Computed values

* La<sub>2</sub>PtGa<sub>8</sub> in P4/mmm, No. 123: r2SCAN meta-GGA number of electrons in occupied 5d states per La atom 2.6, occupied La 5d band center relative to the Fermi level -2.76 eV, number of electrons in occupied 4f states per La atom 0.2, occupied La 4f band center relative to the Fermi level -1.50 eV, number of electrons in occupied 5d states per Pt atom 8.9, occupied Pt 5d band center relative to the Fermi level -4.38 eV
* CaCu9Zn2 in I41/amd: r2SCAN meta-GGA EFG V<sub>zz</sub> (Ca) 0.42 ×10²¹ V/m², asymmetry parameter η of the Ca EFG tensor 0.00, size of the Ca NMR quadrupolar coupling C<sub>Q</sub> 0.415 MHz, highest pure quadrupole resonance frequency of calcium 0.089 MHz, EFG V<sub>zz</sub> (Zn) -2.22 ×10²¹ V/m², asymmetry parameter η of the Zn EFG tensor 0.85
* NiSc<sub>2</sub>NpO<sub>8</sub> in C2/m, No. 12: r²SCAN+U width of the fully spin-polarized energy window below the VBM 0.02 eV, conduction band edge splitting ΔE<sub>c</sub> between spin channels 0.41 eV
* SrLa<sub>2</sub>O<sub>4</sub> in Fd-3m, No. 227: r2SCAN meta-GGA elastic stiffness constant C<sub>11</sub> 125 GPa, elastic stiffness constant C<sub>12</sub> 79.1 GPa, elastic stiffness constant C<sub>44</sub> 40.8 GPa
* BaGaIO6 in P312: r²SCAN shifted to the HSE06 gap energy at which direct absorption first reaches 1 per micrometre 5.14 eV, calculated excess of the optical onset over the energy gap 0.69 eV, energy at which direct absorption first reaches 10 per micrometre 5.50 eV, α<sub>direct</sub> at λ = 589 nm 0.00 per μm, maximum theoretical PV efficiency for a 0.5-micrometer-thick absorber (direct absorption only) 0.0 %
* Cs2LiScAs2 in Ibam: r²SCAN+rVV10 EFG V<sub>zz</sub> (As) 7.52 ×10²¹ V/m², asymmetry parameter η of the As EFG tensor 0.30, size of the As NMR quadrupolar coupling C<sub>Q</sub> 56.6 MHz, highest pure quadrupole resonance frequency of arsenic 28.7 MHz
* L12 Ni3Ge in Pm-3m: r2SCAN meta-GGA mean atoms-in-molecules (AIM) charge on Ni -0.08 e, mean atoms-in-molecules (AIM) charge on Ge 0.23 e
* TiMnPt<sub>14</sub> in P4/mmm, No. 123: r2SCAN meta-GGA number of electrons in occupied 3d states per Ti atom 2.7, occupied Ti 3d band center relative to the Fermi level -3.03 eV, number of electrons in occupied 3d states per Mn atom 5.5, occupied Mn 3d band center relative to the Fermi level -2.89 eV, number of electrons in occupied 5d states per Pt atom 8.9, occupied Pt 5d band center relative to the Fermi level -3.48 eV
* FeNi<sub>4</sub>Ir in Cmmm, No. 65: r2SCAN meta-GGA size of the spin moment per iron atom with spin-orbit interaction included 3.17 μB, size of the spin moment per nickel atom with spin-orbit interaction included 0.81 μB, size of the spin moment per iridium atom with spin-orbit interaction included 0.66 μB, total spin mag. moment incl. SO coupling 6.74 μB per formula unit
* C<sub>10</sub>H<sub>12</sub>N<sub>2</sub>O in P-1, No. 2: r²SCAN+rVV10 average atomic basin volume of carbon from Bader analysis 9.8 Å^3, average atomic basin volume of hydrogen from Bader analysis 6.2 Å^3, average atomic basin volume of oxygen from Bader analysis 18.0 Å^3, average atomic basin volume of nitrogen from Bader analysis 13.6 Å^3
* C<sub>10</sub>H<sub>8</sub>CdN<sub>6</sub>Se<sub>2</sub> in P2<sub>1</sub>/c, No. 14: r²SCAN+rVV10 shifted to the HSE06 gap refractive index at 589 nm at 41° to the c axis 1.69, principal refractive index at 589 nm (38° from a) 1.92, refractive index n along [010] at λ = 589 nm 2.11
* C<sub>6</sub>H<sub>14</sub>Cl<sub>2</sub>MnN<sub>2</sub>O<sub>4</sub> in P2<sub>1</sub>, No. 4: r²SCAN+rVV10 density-of-states mass of conduction electrons 9.2 mₑ, electron effective density of states (Nc) at room temperature 6.9e+20 cm⁻³, E(next same-spin CB) − E(lowest CB) 0.03 eV, effective hole mass for density of states calculations 21 mₑ, effective density of states in the valence band at room temperature 2.5e+21 cm⁻³, energy separation to the next valence band of the same spin 0.12 eV
* C<sub>18</sub>H<sub>24</sub>N<sub>6</sub>O<sub>6</sub>S<sub>2</sub> in P-1, No. 2: r²SCAN+rVV10 shear elastic modulus 3.9 GPa, E 10.8 GPa, Poisson ratio 0.40, theoretical density 1.50 g/cc, bulk modulus under hydrostatic loading 16.4 GPa, A<sub>U</sub> 4.4
* ordered NiGa<sub>0.8</sub>Al<sub>0.2</sub> in P4/mmm, No. 123: r2SCAN meta-GGA first-neighbor distance r(Ni–Al) 2.48 Å, first-neighbor distance r(Ni–Ga) 2.49 Å
* La2CuInSe5 in Pnma: r2SCAN meta-GGA In 5s-band center vs. VBM (occupied states) -6.00 eV, number of electrons in occupied 5p states per In atom 1.6, number of electrons in occupied 4p states per Se atom 4.6, Se 4p-band center vs. VBM (occupied states) -2.64 eV
* Ba<sub>3</sub>Cd<sub>2</sub>Sb<sub>4</sub> in C2/m, No. 12: r²SCAN+rVV10 shear elastic modulus 21.6 GPa, E 54.3 GPa, Poisson ratio 0.26, theoretical density 5.96 g/cc, bulk modulus under hydrostatic loading 36.6 GPa, A<sub>U</sub> 0.53
* InBr2Cl in Cm: r²SCAN+SOC VB spin splitting 0.00 meV, conduction-band spin splitting Δ<sub>c</sub> 0.00 meV, conduction-band spin-splitting constant α 0.13 eV Å
* NdPmO<sub>2</sub>Se in P3m1, No. 156: r²SCAN shifted to the HSE06 gap n<sub>∞</sub> 2.25, high-frequency dielectric constant 5.08, refractive index n (λ = 589 nm) 2.33, Δn (long-wavelength limit) 0.034, birefringence Δn at 589 nm 0.035, ν<sub>d</sub> 22
* La5MgAl3 in P63/mcm: r2SCAN meta-GGA plasma energy 2.21 eV, Fermi-surface rms average of v<sub>F</sub> 2.26 ×10⁵ m/s, ρ<sub>0</sub> × λ 25.2 ×10⁻¹⁶ Ω m², smallest principal plasma frequency 2.04 eV, ω<sub>p</sub>,max 2.50 eV, resistivity scaling figure of merit ρλ for the best axis 20.0 ×10⁻¹⁶ Ω m²
* Co<sub>2</sub>NiPt in I-4m2, No. 119: r2SCAN meta-GGA unscreened free-electron (Drude) plasma energy 6.41 eV, minimum unscreened plasma energy over polarizations 6.22 eV, plasmonic FOM (−Re ε/Im ε) at 633 nm 0.35, solar absorptance α<sub>s</sub> (opaque) 29 %, T<sub>vis</sub> of a 10 nm film 16 %, hyperbolic bandwidth 0.00 eV
* NaTl<sub>2</sub>U<sub>3</sub>Se<sub>8</sub> in R3m, No. 160: r²SCAN+rVV10 mean atomic volume 33.2 A^3/atom
* Ca<sub>3</sub>Ce<sub>2</sub>HfP<sub>6</sub> in C2/m, No. 12: HSE06 hybrid DFT calculated VBM–CBM gap 0.75 eV
* TiTaNbMo in Imm2, No. 44: r2SCAN meta-GGA E<sub>form</sub> -0.08 eV atom⁻¹
* ordered InAs<sub>0.5</sub>P<sub>0.5</sub> in I-42d, No. 122: r²SCAN+rVV10 ∂E<sub>g</sub>/∂p 87.2 meV/GPa, calculated band gap volume deformation potential -5.70 eV, calculated direct-gap volume deformation potential a<sub>V</sub> -5.70 eV, bulk modulus under hydrostatic loading 65.3 GPa
* Y<sub>2</sub>TiIr<sub>3</sub> in P6<sub>3</sub>/mmc, No. 194: r2SCAN meta-GGA total DOS at the Fermi energy calculated with SOC 0.41 per eV per atom, cohesive energy with SOC 6.31 eV atom⁻¹
* Zr<sub>5</sub>CuSn<sub>3</sub> in P6<sub>3</sub>/mcm, No. 193: r2SCAN meta-GGA plasma energy 2.57 eV, Fermi-surface rms average of v<sub>F</sub> 2.62 ×10⁵ m/s, ρ<sub>0</sub> × λ 21.0 ×10⁻¹⁶ Ω m², smallest principal plasma frequency 1.83 eV, ω<sub>p</sub>,max 3.62 eV, resistivity scaling figure of merit ρλ for the best axis 11.1 ×10⁻¹⁶ Ω m²
* PbGe<sub>2</sub>Br<sub>6</sub> in C2/m, No. 12: r²SCAN+rVV10 electron effective mass along the b axis 0.29 mₑ, electron effective mass m<sub>e</sub>* at 23° to [101] 0.36 mₑ, electron effective mass m<sub>e</sub>* at 17° to [10−1] 2.4 mₑ
* Ca<sub>2</sub>MgZn<sub>3</sub>In<sub>4</sub> in P-4m2, No. 115: r2SCAN meta-GGA number of electrons in occupied 3d states per Zn atom 10, occupied Zn 3d band center relative to the Fermi level -7.49 eV, number of electrons in occupied 5s states per In atom 1.4, occupied In 5s band center relative to the Fermi level -5.67 eV, number of electrons in occupied 5p states per In atom 3.1, occupied In 5p band center relative to the Fermi level -2.34 eV
* ScMnB<sub>4</sub> in P6/mmm, No. 191: r2SCAN meta-GGA σ<sub>abs</sub>/V for a small spherical nanoparticle in water at λ = 400–700 nm 17 μm²/μm³, σ<sub>abs</sub>/V for a small spherical nanoparticle in water at λ = 700–1350 nm 6.5 μm²/μm³
* Ba<sub>2</sub>Nd<sub>2</sub>Cu<sub>2</sub>Ti<sub>2</sub>O<sub>11</sub> in P4/mmm, No. 123: r²SCAN shifted to the HSE06 gap n<sub>∞</sub> 2.24, high-frequency dielectric constant 5.02, refractive index n (λ = 589 nm) 2.36, Δn (long-wavelength limit) 0.202, birefringence Δn at 589 nm 0.300, ν<sub>d</sub> 12
* Ni<sub>9</sub>InGa<sub>2</sub> in P4/mmm, No. 123: r2SCAN meta-GGA bulk elastic modulus 192 GPa
* Sr2CaSn5 in Cmcm: r2SCAN meta-GGA EFG V<sub>zz</sub> (Sr) 1.48 ×10²¹ V/m², asymmetry parameter η of the Sr EFG tensor 0.42, size of the Sr NMR quadrupolar coupling C<sub>Q</sub> 10.9 MHz, highest pure quadrupole resonance frequency of strontium 1.80 MHz, EFG V<sub>zz</sub> (Ca) -0.73 ×10²¹ V/m², asymmetry parameter η of the Ca EFG tensor 0.44